| formula | space group | system | theory | remark | result |
|---|---|---|---|---|---|
| amorphous HfO2 with 6.7 OH per nm² | - | band of the O-H stretch of hydrogen-bonded OH bonded to two Hf (the lower in wavenumber of 2 such; one mode per cell) at the reacting site after the step O-H* + MoO2Cl2 → O-MoO2Cl* + HCl, 1.2 nm² cell | DFT (PBEsol) | such values missed their lab check in r2SCAN+rVV10; one small patch, and a learned potential made the glass; the product may have lower forms | vibrational frequency in the harmonic approximation 3298 1/cm |
| theta-aluminum oxide | C2/m, monoclinic | complex of H at an interstitial site and a Hf-for-Al substitution, charge 0, Cs symmetry, local vibrational mode: the 2nd highest of 3 | RPBE at r²SCAN's lattice | - | vibrational wavenumber in the harmonic approximation using a cell with 100 sites and a single k point 1473 1/cm |
| α-cristobalite SiO₂(101) slab bearing 4.9 single silanols (≡Si-OH) per square nanometer of surface | - | band of the torsion of OH bonded to Si (one mode per cell) at the reacting site after the step O-H* + SiMe3(OEt) → O-SiMe2(OEt)* + CH4, 1.6 nm² per periodic cell | DFT (PBEsol) | such values missed their lab check in r2SCAN+rVV10; the product may have lower forms; less sure, as it couples to atoms that were held | vibrational frequency in the harmonic approximation 625 1/cm |
| pristine Cu(111) | - | band of the bend of CH bonded to two C and Ru (the 5th highest in wavenumber of 6 such; 2 modes per cell) at the reacting site after the step RuCp2 → Ru(C5H5)* + C5H5*, 0.9 nm² per periodic cell | DFT (PBEsol) | such values missed their lab check in r2SCAN+rVV10; the product may have lower forms | harmonic freq. (intensity-weighted avg.) 853 1/cm |